Computed values

compound; symmetry; system; functional; remark; result
alpha-SnO; -; nearest-neighbor F_O–H_i pair, charge 0, atom: Sn with 1 H at 1.93 Å and 3 O at 2.23 to 2.26 Å, 1.9 Å from the defect; HSE06 ΔSCF on r²SCAN geometries; such values missed their lab check, which had only other elements; Sn 3d core-level shift relative to the perfect crystal -0.28 eV
OSiMe3- and OH-terminated amorphous SiO2 (2.1 and 2.1 per nm², respectively); -; "C atom (in C5H9N2, which has no bond to the surface; bonded to 3 H and N; C-N 1.46 Å) of reacted 1,3-dimethylimidazol-2-ylidene (turned into C5H9N2 (with H from the slab, with no bond to the surface)), adsorption density 0.69 nm⁻²"; r²SCAN ΔSCF on r²SCAN+rVV10 geometries; "not checked against measurements; one small patch, and a learned potential made the glass; the surface is metastable, as it has a lower form; other products may be lower"; "core-level C 1s binding-energy shift (relative to C bonded to 3 H and N in gaseous IMe) 0.01 eV; initial-state part of the C 1s shift (relative to C bonded to 3 H and N in gaseous IMe) 0.97 eV; final-state (screening) part of the C 1s shift (relative to C bonded to 3 H and N in gaseous IMe) -0.96 eV"
amorphous InGaZnO_x (In/Ga/Zn molar ratio 4/1/1); -; "Zn atom (bonded to 4 O; 3.58 Å from the defect) at an O vacancy holding one H (charge +1; as H on metal; the missing O was bonded to 2 In, 1 Ga and 1 Zn; nearest metals Ga at 1.6 Å, Zn at 2.1 Å, In at 2.4 Å, In at 2.5 Å and Ga at 3.2 Å)"; r2SCAN meta-GGA; "such values missed their lab check; a learned potential made the glass"; "electric quadrupole interaction constant C_Q(⁶⁷Zn) -14.4 MHz; asymmetry ηQ of the quadrupole coupling tensor 0.88"
aqueous oxidation of the Si-Si bond of SiH(OH)-SiH2 in the ring SiH(OH)(SiH2)3 (a cluster model of amorphous silicon) by H2O2; -; 3 extra explicit H2O, [etchant] = 1 M, multistep oxidation pathway; LC-ωPBE-D3(BJ)/SMD//B3LYP-D4; this method missed its lab check; "overall free-energy barrier ΔG‡ (25 °C, largest climb from the reactants or any earlier minimum) 94.4 kJ mol⁻¹; log₁₀(k_TST/s⁻¹) per bond (25 °C, [etchant] = 1 M) -3.7"
am-InGaZnO4; -; "O atom (neighbours Ga at 1.82 Å (which has 4 O), Ga at 1.86 Å (4 O), In at 2.23 Å (6 O); 2.54 Å from the defect) at an O vacancy with one H 2.3 Å away (charge +1; as H on metal; the missing O was bonded to 1 In, 1 Ga and 2 Zn; the metals nearest to the vacant site are Ga at 2.0 Å, Zn at 2.2 Å, Zn at 2.4 Å, In at 3.0 Å and Ga at 3.1 Å)"; r²SCAN ΔSCF; "not checked against measurements; a learned potential made the glass; without the cell's charged background, about 0.2 eV higher per unit of positive charge"; EB(O 1s) − ⟨EB(O 1s, defect-free film)⟩ 0.51 eV
β-Si3N4; P63/m; interstitial Rh, charge -2, spin 1/2, about C3h symmetry, nucleus: Rh with 3 Si at 2.45 to 2.47 Å and 3 N at 2.55 to 2.58 Å, part of the defect and with the most spin; DD-PBE0 on HSE06 geometries; "transition-metal guests' couplings missed their lab check; this charge is never the stable one; the orbital term is left out, and may be large"; anisotropic ¹⁰³Rh hyperfine constant b (A∥ = a + 2b) 0.89 MHz
Al(N(CH3)2)2(MeCp) adsorbed on Al-terminated D023-ZrAl3(110); -; -; r²SCAN+rVV10//rev-vdW-DF2; the same calculation in rev-vdW-DF2 missed its lab check on binding energies; "harmonic Gibbs free energy of adsorption at 10 Pa and 200 °C -1.47 eV; harmonic Gibbs free energy of adsorption at 10 Pa and 300 °C -1.12 eV; harmonic Gibbs free energy of adsorption at 10 Pa and 400 °C -0.77 eV"
freestanding hexagonal BN monolayer with one B atom replaced by Ga and one H atom adsorbed next to it; -; -; rev-vdW-DF2; -; stable charge state at midgap Fermi level -1 e